At the HSE06 hybrid DFT level, SbAsSe3 (P21/m) shows a calculated E_g^dir of 0.78 eV, a calculated band-gap energy (incl. SOC) of 0.54 eV and a calculated SOC-corrected minimum direct gap of 0.76 eV.
At the r2SCAN+U level, Tl2Cu3PdF12 (C2) shows a calculated E_g^dir of 2.36 eV and a calculated band-gap energy (incl. SOC) of 2.34 eV.
According to HSE06 hybrid DFT, Na3Co(NO2)6 (R-3) has a calculated E_g^dir of 4.23 eV and a calculated band-gap energy (incl. SOC) of 4.21 eV.
According to HSE06 hybrid DFT, ZnFeIrO6 (P-31c) has a calculated E_g^dir of 1.42 eV.
At the r2SCAN+rVV10 level, GaRhSe3 (P21/m) shows a calculated E_g^dir of 1.01 eV.
At the HSE06 hybrid DFT level, NbAtCl3 (Immm) shows a calculated E_g^dir of 1.98 eV, a calculated band-gap energy (incl. SOC) of 1.89 eV and a calculated SOC-corrected minimum direct gap of 1.92 eV.
At the HSE06 hybrid DFT level, ZnBeS2 (Pmc21) shows a calculated E_g^dir of 4.52 eV and a calculated band-gap energy (incl. SOC) of 4.40 eV.
At the HSE06 hybrid DFT level, KAgFeBr5 (C2/c) shows a calculated E_g^dir of 1.71 eV.
At the r2SCAN+rVV10 level, Rb3Ca2Br3Cl4 (Immm) shows a calculated E_g^dir of 5.28 eV.
At the HSE06 hybrid DFT level, C12H12BrPS (P-1) shows a calculated E_g^dir of 3.43 eV and a calculated band-gap energy (incl. SOC) of 3.42 eV.
According to HSE06 hybrid DFT, Rb3Al2P3 (P21/m) has a calculated E_g^dir of 2.38 eV and a calculated band-gap energy (incl. SOC) of 2.36 eV.
According to HSE06 hybrid DFT, Li3WO4 (P-1) has a calculated E_g^dir of 2.11 eV and a calculated band-gap energy (incl. SOC) of 1.99 eV.
At the HSE06 hybrid DFT level, SrGa2P2 (P2/m) shows a calculated E_g^dir of 1.25 eV and a calculated band-gap energy (incl. SOC) of 1.03 eV.
According to HSE06 hybrid DFT, CdRhF5 (C2/c) has a calculated E_g^dir of 3.16 eV and a calculated band-gap energy (incl. SOC) of 3.15 eV.
At the HSE06 hybrid DFT level, C18H12ClN2O2Rh (P-1) shows a calculated E_g^dir of 2.72 eV and a calculated band-gap energy (incl. SOC) of 2.69 eV.
According to r2SCAN+U, BaFe(BO3)2 (P-1) has a calculated E_g^dir of 0.53 eV.
According to HSE06 hybrid DFT, SrPbAc2O6 (R3) has a calculated E_g^dir of 3.86 eV, a calculated band-gap energy (incl. SOC) of 3.42 eV and a calculated SOC-corrected minimum direct gap of 3.72 eV.
At the r2SCAN+rVV10 level, (NH4)2CO3·H2O (Pnma) shows a calculated E_g^dir of 4.76 eV.
At the HSE06 hybrid DFT level, Ra2AmTaO6 (I4/m) shows a calculated E_g^dir of 3.20 eV.
According to HSE06 hybrid DFT, Ba2CuTi2F14 (C2/c) has a calculated E_g^dir of 5.08 eV.
At the HSE06 hybrid DFT level, Ba3UN4 (Fmm2) shows a calculated E_g^dir of 1.82 eV, a calculated band-gap energy (incl. SOC) of 1.73 eV and a calculated SOC-corrected minimum direct gap of 1.73 eV.
According to HSE06 hybrid DFT, K2PbUO6 (Fm-3m) has a calculated E_g^dir of 3.12 eV, a calculated band-gap energy (incl. SOC) of 2.80 eV and a calculated SOC-corrected minimum direct gap of 2.80 eV.
According to HSE06 hybrid DFT, Sr4CdF10 (I4/m) has a calculated E_g^dir of 7.58 eV and a calculated band-gap energy (incl. SOC) of 7.51 eV.
At the HSE06 hybrid DFT level, SrIrTeO6 (P-31c) shows a calculated E_g^dir of 1.81 eV.
According to r2SCAN+rVV10, C6H7Cl2N (P-1) has a calculated E_g^dir of 2.87 eV.
At the HSE06 hybrid DFT level, Ba5Sn2P6 (Pbam) shows a calculated E_g^dir of 0.79 eV, a calculated band-gap energy (incl. SOC) of 0.78 eV and a calculated SOC-corrected minimum direct gap of 0.78 eV.
According to HSE06 hybrid DFT, H (P63/mmc) has a calculated E_g^dir of 10.36 eV and a calculated band-gap energy (incl. SOC) of 10.21 eV. Measurements on H2 (solid, P63/mmc) find an optical gap of 11.1 eV (solid hydrogen, absorption edge, approximate) and a band gap of 15.0 eV (solid molecular hydrogen).
According to r2SCAN+rVV10, BaNdAgS3 (Cmcm) (remark: 4f levels left out) has a calculated E_g^dir of 2.14 eV.
At the HSE06 hybrid DFT level, ZnIn2F4 (I4/mmm) shows a calculated E_g^dir of 3.53 eV and a calculated band-gap energy (incl. SOC) of 3.40 eV.
At the HSE06 hybrid DFT level, CsLiBaP2O7 (P21/c) shows a calculated E_g^dir of 6.71 eV and a calculated band-gap energy (incl. SOC) of 6.71 eV.
According to HSE06 hybrid DFT, CuFeV2O7 (C2) has a calculated E_g^dir of 1.39 eV.
At the HSE06 hybrid DFT level, C11H11N9O3 (P-1) shows a calculated E_g^dir of 3.46 eV and a calculated band-gap energy (incl. SOC) of 3.43 eV.